{"compound": "PdAuIn2", "space_group": "Fm-3m", "method": "PET-OMat-S (machine-learned potential)", "G_VRH [GPa]": 10.21, "E_VRH [GPa]": 29.64, "elastic constant C11 [GPa]": 119.9, "elastic constant C12 [GPa]": 93.59, "elastic constant C44 [GPa]": 8.61, "polycrystalline Poisson's ratio ν (Hill average)": 0.452}
{"compound": "Pt3YB", "space_group": "P4mm", "method": "PET-OMAD-S (machine-learned potential)", "G_VRH [GPa]": 58.99, "E_VRH [GPa]": 160.3, "elastic constant C11 [GPa]": 254.4, "elastic constant C12 [GPa]": 159.0, "elastic constant C13 [GPa]": 155.2, "elastic constant C33 [GPa]": 261.3}
{"compound": "Na2ScSbS4", "space_group": "P2/m", "method": "MACE-MPA-0 (machine-learned potential)", "G_VRH [GPa]": 26.44, "E_VRH [GPa]": 66.06, "polycrystalline Poisson's ratio ν (Hill average)": 0.249, "polycrystalline longitudinal sound velocity [km s⁻¹]": 4.959, "polycrystalline shear wave velocity [km s⁻¹]": 2.865, "θ_D^el [K]": 338.1}
{"compound": "AlGa3In2P2As4", "space_group": "P1", "method": "MACE-MPA-0 (machine-learned potential)", "G_VRH [GPa]": 30.26, "E_VRH [GPa]": 78.57, "maximum phonon frequency at Γ (simulation cell) [cm⁻¹]": 363.0, "energy of mixing ΔE_mix (reference states: Ga5AlP2As4 and In5AlP2As4, both in space group R3) [meV per atom]": 16.77, "polycrystalline Poisson's ratio ν (Hill average)": 0.298, "Vickers hardness (empirical model) [GPa]": 4.569}
{"compound": "WMoLiCs3O8", "space_group": "P3m1", "method": "GGA-PBEsol", "G_VRH [GPa]": 7.52, "E_VRH [GPa]": 20.08, "elastic constant C11 [GPa]": 44.85, "elastic constant C12 [GPa]": 21.03, "elastic constant C13 [GPa]": 5.65}
{"compound": "Sn3S3Se2Te", "space_group": "R3", "method": "PET-OMAD-S+D3(BJ) (machine-learned potential)", "remark": "doubtful: it relaxed to a cell whose proportions differ from the given one's by over 8%", "G_VRH [GPa]": 19.80, "E_VRH [GPa]": 51.82, "elastic constant C11 [GPa]": 107.0, "elastic constant C12 [GPa]": 40.06, "elastic constant C13 [GPa]": 32.93, "elastic constant C33 [GPa]": 39.48}
{"compound": "molybdenum diarsenide", "space_group": "C2/m", "system": "under 20 GPa pressure", "method": "PET-OMAD-S (machine-learned potential)", "G_VRH [GPa]": 116.9, "E_VRH [GPa]": 302.1, "polycrystalline Poisson's ratio ν (Hill average)": 0.292, "polycrystalline longitudinal sound velocity [km s⁻¹]": 6.585, "polycrystalline shear wave velocity [km s⁻¹]": 3.572, "θ_D^el [K]": 482.8}
{"compound": "YScGe2O7", "space_group": "C2", "method": "SevenNet-0+D3(BJ) (machine-learned potential)", "G_VRH [GPa]": 37.29, "E_VRH [GPa]": 101.6, "polycrystalline Poisson's ratio ν (Hill average)": 0.363, "polycrystalline longitudinal sound velocity [km s⁻¹]": 6.235, "polycrystalline shear wave velocity [km s⁻¹]": 2.894, "θ_D^el [K]": 410.0}